{"formula": "amorphous SiO2 bearing 4.1 OH groups per square nanometer", "case": "C atom (bonded to 3 H and N; one of 6 alike) of intact adsorbed Al(NMe2)3, areal coverage of 0.69 per square nanometer", "xc": "HSE06 ΔSCF on r2SCAN+rVV10 geometries", "remark": "its lab check passed, but had no case like this; one small patch, and a learned potential made the glass; the surface is metastable, as it has a lower form; at best metastable, as a reacted form is lower", "C 1s XPS peak position on a binding-energy scale zeroed at the adsorbate-free surface's vacuum level and calibrated with one measured line [eV]": 291.02}
{"formula": "tungsten disilicide (WSi2)", "case": "step along [1-11] on the (110) surface, C11b structure, unreconstructed, one layer high, from the vicinal (3 2 -1) surface with terraces 9.8 Å wide, third lowest-energy edge termination in PBEsol at midway chemical potentials, whose least coordinated atom is W with 5 neighbours, with 1 fewer Si atom per period than the crystal and its terraces would have", "xc": "GGA-PBEsol", "remark": "such dipoles came out smaller than the few measured ones", "step dipole moment per repeat unit (positive when it reduces the work function) [D]": 0.331}
{"formula": "wurtzite AlN with Ga on 12.5% of the cation sites and Gd on 12.5% of the cation sites", "case": "stress-free, one quasi-random Al36Ga6Gd6N48 cell, single domain", "xc": "HSE", "remark": "not checked against measurements", "33 component of the piezoelectric stress tensor e [C/m2]": 1.53, "31 component of the piezoelectric stress tensor e [C/m2]": -0.61, "15 component of the piezoelectric stress tensor e [C/m2]": -0.39, "effective e31 of a clamped film [C/m2]": -1.18}
{"formula": "clean Ru(0001)", "case": "reaction Ru(EtCp)2 → C14H17Ru* + H* (by C-H scission; Ru(EtCp)2 = bis(ethylcyclopentadienyl)ruthenium) at a full inhibitor layer of 3-hexyne (bound by hexyne → C6H9* + ½ H2; 3.2 per nm²), less one molecule per cell,, surface cell area 1.57 nm², p = 10 Pa", "xc": "transition-state theory on r2SCAN+rVV10", "remark": "not checked against measurements; with estimated vibrations", "Arrhenius parameter E_a for the rate constant from the adsorbed state at 250 °C [eV]": 0.56, "log10 of the pre-exponential factor for the reaction from the adsorbed state in s⁻¹ at 250 °C": 12.8, "decadic logarithm of the rate coefficient in s⁻¹ for reaction out of the adsorbed state at 250 °C": 7.4, "decadic logarithm of the reverse reaction rate constant, k in s⁻¹, at 250 °C": 7.8, "lg of the reactive collision probability at the surface at 250 °C": -4.6}